DFT results

- wurtzite GaN with Li on 4.17% of the cation sites and Hf on 8.33% of the cation sites, stress-free, one quasi-random Ga42Hf4Li2N48 cell, single domain: r2SCAN+rVV10 (remark: not checked against measurements) elastic constant C11 321 GPa, elastic constant C12 130 GPa, elastic constant C13 105 GPa, elastic constant C33 336 GPa, elastic constant C44 86 GPa
- α-gallium mononitride, interstitial sulfur diffusion, path: the lowest for long-range travel within one plane, charge 0: PBEsol (remark: not checked against measurements) migration barrier 0.98 eV
- Ta_Sc in Al3Sc(111) (Al/Sc-terminated, site depth 4.9 Å): BEEF-vdW on rescaled rev-vdW-DF2 geometries (remark: the same calculation in rev-vdW-DF2 missed its lab check on pure metals) substitution energy (Ta taken from solid Ta, Sc returned to solid Sc) 0.86 eV
- gas-phase reaction Al(NEt2)3 → Al(NEt2)2 + NEt2: CCSD(T)//PBE0-D3(BJ) (remark: not checked against measurements) bond dissociation enthalpy at 298 K 386.0 kJ/mol